Computed values

Crystal  Space group  Case  Theory  Remark  Result
ordered In0.6Ga0.4Te  C2/m, monoclinic  neutral Te on the In site (Te(In)) (site 2 of 2), supercell of 30 atoms  HSE06  -  DOS within ~0.4 eV of EF 0.369 states/eV per atom
Pd5AgSn3  P6_3/mcm, hexagonal  -  r2SCAN  -  DOS within ~0.4 eV of EF 0.330 states/eV per atom
Nb7Ru6B8  P6/m, hexagonal  Ga on the B site (Ga(B)) (6-fold site), 1/16 substitution  r2SCAN  -  DOS within ~0.4 eV of EF 0.418 states/eV per atom
Nb3WSi2C6  P3m1, trigonal  Mo on the Nb site (Mo(Nb)) (site 1 of 3), 1/9 substitution  r2SCAN  doubtful: the average over energy may be far from the value at the Fermi level itself, and can even change the other way  DOS within ~0.4 eV of EF 0.425 states/eV per atom
Ti6AlAs2  P31m, trigonal  neutral vacant Ti site (Va(Ti)) (11-fold site), supercell of 27 atoms  optB88-vdW  doubtful: a label or description may not fit the structure that was computed  DOS within ~0.4 eV of EF 0.884 states/eV per atom
Zr6NO  R-3, rhombohedral  neutral vacant Zr site (Va(Zr)), supercell of 32 atoms  HSE06  -  DOS within ~0.4 eV of EF 0.522 states/eV per atom
InPd2SbBi  C2/m, monoclinic  -  HSE06  -  DOS within ~0.4 eV of EF 0.295 states/eV per atom
Sc3ZrO6  P2_1/m, monoclinic  neutral vacant O site (Va(O)) (site 4 of 6), supercell of 40 atoms  LDA  -  DOS within ~0.4 eV of EF 0.129 states/eV per atom
Sc5RuPd4  P4/mmm  neutral Pd vacancy (site 2 of 2), 40-atom cell  r2SCAN  -  DOS within ~0.4 eV of EF 0.577 states/eV per atom
Th5Pb4  P6_3/mcm, hexagonal  Bi on the Pb site (Bi(Pb)) (8-fold site), 1/16 substitution  r2SCAN+SOC  -  DOS within ~0.4 eV of EF 0.737 states/eV per atom
TaNb2WP4  Pmm2, orthorhombic  neutral Ta on the Nb site (Ta(Nb)) (site 1 of 2), supercell of 32 atoms  PBEsol  -  DOS within ~0.4 eV of EF 0.322 states/eV per atom
Ca2Ni3P4  P-4m2, tetragonal  Pt on the Ni site (Pt(Ni)) (site 1 of 3), 1/12 substitution  r2SCAN  -  DOS within ~0.4 eV of EF 0.471 states/eV per atom
ScTeS  Cmcm, orthorhombic  neutral Te on the Sc site (Te(Sc)), supercell of 36 atoms  optPBE-vdW  -  DOS within ~0.4 eV of EF 0.259 states/eV per atom
Sr2CuO2Cl2  I4/mmm, tetragonal  -  AM05  -  DOS within ~0.4 eV of EF 0.140 states/eV per atom
Cr23C6  Fm-3m  Mo substituting for Cr (3-fold site), 1 in 23  LDA  -  DOS within ~0.4 eV of EF 0.863 states/eV per atom
Cu4ZnAl  C2/m  -  r2SCAN+rVV10  doubtful  DOS within ~0.4 eV of EF 0.254 states/eV per atom
Cr2Nb2C3Si  P3m1, trigonal  Mn on the Cr site (Mn(Cr)) (site 2 of 4), with 8.33% manganese  BEEF-vdW  -  DOS within ~0.4 eV of EF 0.584 states/eV per atom; spin polarization ratio near the Fermi energy 28.08 %; total spin magnetic moment of the cell 22.98 μB; maximum atom-resolved spin moment 2.696 μB
AgIn  P6/mmm  neutral Ag-on-In antisite (site 1 of 2), 36-atom cell  HSE06  -  DOS within ~0.4 eV of EF 0.312 states/eV per atom
CuCo2Te4  I41/amd  -  HSE06  -  DOS within ~0.4 eV of EF 0.243 states/eV per atom
MgScMoO4  Imma  -  r2SCAN+D3(BJ)-ATM  -  DOS within ~0.4 eV of EF 0.366 states/eV per atom
HfNb2WN4  P-6m2, hexagonal  -  HSE12s  -  DOS within ~0.4 eV of EF 0.308 states/eV per atom
AuCu3Sn2Bi2  P3m1, trigonal  neutral Au on the Cu site (Au(Cu)) (next to 1 Au, 1 Cu and 6 Sn), supercell of 32 atoms  optB88-vdW  -  DOS within ~0.4 eV of EF 0.409 states/eV per atom
SrMnP  P4/nmm  neutral P-on-Mn antisite, 24-atom cell  HSE06  -  DOS within ~0.4 eV of EF 0.356 states/eV per atom; spin polarization ratio near the Fermi energy 12.23 %; total spin magnetic moment of the cell 19.17 μB; maximum atom-resolved spin moment 3.495 μB
MoN  P6_3/mmc, hexagonal  Pt on the Mo site (Pt(Mo)) (site 2 of 2), 1/16 substitution  HSE12  doubtful: the cell isn't fully relaxed  DOS within ~0.4 eV of EF 0.265 states/eV per atom
Yb2Sn  P6_3/mmc, hexagonal  -  r2SCAN  -  DOS within ~0.4 eV of EF 0.115 states/eV per atom
V3AlC2  P6_3/mmc, hexagonal  neutral vanadium on the Al site, supercell of 48 atoms  HSE06  -  DOS within ~0.4 eV of EF 0.372 states/eV per atom
FeMn5Pt4  Amm2, orthorhombic  -  PBEsol  doubtful  DOS within ~0.4 eV of EF 0.866 states/eV per atom; spin polarization ratio near the Fermi energy 21.65 %; maximum atom-resolved spin moment 3.669 μB
ordered Sn0.6Ge0.4Se2  P-3m1, trigonal  -  HSE06  -  DOS within ~0.4 eV of EF 0.172 states/eV per atom
AgNi5Se8  I-4m2, tetragonal  neutral Ag on the Ni site (Ag(Ni)) (6-fold site), supercell of 28 atoms  HISS  -  DOS within ~0.4 eV of EF 0.449 states/eV per atom
AgNiTe2  R-3m  Mg substituting for Ag, 1 in 7  HSE06  -  DOS within ~0.4 eV of EF 0.461 states/eV per atom
Nb6O  C2/m, monoclinic  neutral vacant Nb site (Va(Nb)) (site 1 of 2), supercell of 28 atoms  PBEsol  -  DOS within ~0.4 eV of EF 0.857 states/eV per atom
La2ScGe2  P4/mbm, tetragonal  neutral Ge self-interstitial (Ge(i)), supercell of 30 atoms  r2SCAN+SOC  -  DOS within ~0.4 eV of EF 0.666 states/eV per atom